DFT results

| Compound | Symmetry | Theory | Remark | Total energy with respect to the P3m1 structure [meV atom⁻¹] |
|---|---|---|---|---|
| SiC | P-6m2 | LDA | doubtful: it includes the strain energy of another functional's geometry | 1339 |